Calculated properties

Q: What does RPBE give for a Si dangling bond back-bonded to three O atoms near the interface of SiO2 on Si0.75Ge0.25(001) strained to Si (3.6 Å into the amorphous SiO2 from interface 2, total charge 0, reaction: Si-F + H2O → Si-OH + HF) (remark: one path at one site in one model; the products have a lower arrangement; not checked against measurements)?
A: The final-state energy relative to the isolated neutral passivated site and gas-phase H2O is 1.09 eV.

Task: estimate the RPBE result for a Si dangling bond back-bonded to three C atoms near the interface of SiO2 on the polar (0001) and (000-1) faces of 4H-SiC (0.8 Å into the 4H-SiC from interface 1, the Si face, (0001), of 4H-SiC against SiO2, total charge 0, reaction: Si-Cl + H2O → Si-OH + HCl) (remark: one path at one site in one model; an end point may not be fully relaxed; the path dips below its end; not checked against measurements).
Answer: final-state energy relative to the isolated neutral passivated site and gas-phase H2O 0.47 eV

Task: estimate the HSE06 hybrid DFT result for •Si≡(Ge,O,Si) dangling bond near the interface of the HfO2/SiO2/Si0.75Ge0.25(001) stack with the Si0.75Ge0.25 strained to Si (0.6 Å into the Si0.75Ge0.25 from interface 1, the upper (001) face of Si0.75Ge0.25 against SiO2, total charge 0, reaction: Si-F + H2O → Si-OH + HF) (remark: one path at one site in one model; not checked against measurements).
Answer: final-state energy relative to the isolated neutral passivated site and gas-phase H2O 0.42 eV

Q: What does HISS give for a threefold-coordinated Ga atom with one dangling bond and three N neighbours, near the interface between SiO2 and the polar faces of GaN (0.7 Å into the GaN from interface 1, the Ga face, (0001), of GaN against SiO2, total charge 0, reaction: Ga-H + H2O → Ga-OH + H2) (remark: one path at one site in one model; an end point may not be fully relaxed; the path dips below its end; not checked against measurements)?
A: The final-state energy relative to the isolated neutral passivated site and gas-phase H2O is 0.60 eV.

Task: estimate the HSE06 hybrid DFT result for a Ge3≡Ge• dangling bond near the GeO2/Ge(001) interface (0.9 Å into the Ge from interface 1, total charge 0, reaction: Ge-H + H2O → Ge-OH + H2) (remark: one path at one site in one model; the products have a lower arrangement; not checked against measurements).
Answer: final-state energy relative to the isolated neutral passivated site and gas-phase H2O 1.09 eV

Task: estimate the r2SCAN+rVV10 result for a Ga dangling bond (backed by three N) near the interface of Al2O3 on Al0.25Ga0.75N(0001) (0.9 Å into the Al0.25Ga0.75N from interface 1, the Ga face, (0001), of Al0.25Ga0.75N against Al2O3, total charge 0, reaction: Ga-H + H2O → Ga-OH + H2) (remark: one path at one site in one model; the products have a lower arrangement; not checked against measurements).
Answer: final-state energy relative to the isolated neutral passivated site and gas-phase H2O 0.13 eV

Q: What does HISS give for a Ga DB (As_2O back-bonded) near Al2O3/In0.5Ga0.5As(001) with cation termination (0.5 Å into the In0.5Ga0.5As from interface 2, the lower cation-terminated (001) face of In0.5Ga0.5As against Al2O3, total charge 0, reaction: Ga-H + H2O → Ga-OH + H2) (remark: one path at one site in one model; an end point may not be fully relaxed; the path dips below its end; the products have a lower arrangement; not checked against measurements)?
A: The final-state energy relative to the isolated neutral passivated site and gas-phase H2O is 0.12 eV.

Q: What does r2SCAN meta-GGA give for Si dangling bond with two N and one O back bonds near the Si(001)/Si2N2O interface (3.4 Å into the amorphous Si2N2O from interface 2, total charge 0, reaction: Si-F + H2O → Si-OH + HF) (remark: one path at one site in one model; the end differs between HSE06 and r2SCAN; not checked against measurements)?
A: The final-state energy relative to the isolated neutral passivated site and gas-phase H2O is 1.72 eV.